* In4AlSb5 [I-4m2]: GW (G₀W₀@r2SCAN) calculated band gap 0.67 eV
* Sc3Ti3Ru2Al4 [I4/mmm]: vdW-DF-cx calculated band gap 0.00 eV